Formula  Case  Theory  Remark  Vertical level above valence band of 4H-SiC (charge +1 to 0) [eV]  Relaxation energy after the vertical transition (charge +1 to 0) [eV]  Mass-weighted displacement ΔQ between the charge states (+1/0) [amu^½ Å]
C on Si's site near the interface of nitrided SiO2 on 4H-SiC(11-20)  4-fold C-coordinated site in 4H-SiC, 3.7 Å away from interface 2  DFT-HSE06  one site in one model; one charge is only metastable; this method missed its lab check; includes rebonding  1.33  1.41  4.3